Simulation summary

HgPb3S4 (mercury lead sulfide) in P-43m by TPSS (remark: doubtful: the cell and its end members may not have kept one structure) => ΔE_mix vs. F-43m HgS and F-43m PbS 26.18 meV per atom